Simulation summary

- a-InGaZnO4 model prepared by cooling at 270 K/ps, In atom (neighbours O at 2.06, 2.19, 2.27, 2.38 and 2.54 Å; H at 1.75 Å; nearest metal Zn at 3.09 Å; 1.75 Å from the defect) at interstitial H (charge -1; as H on metal; nearest metals In at 1.8 Å, Zn at 2.0 Å, Zn at 2.5 Å, Ga at 3.2 Å and Zn at 3.2 Å): HSE06 on r²SCAN geometries (remark: such values missed their lab check, which had only other elements; a learned potential made the glass; usually not the lowest form at this charge; includes a lasting rearrangement of the glass) QCC C_Q for In-115 -507 MHz, quadrupole asymmetry parameter η 0.20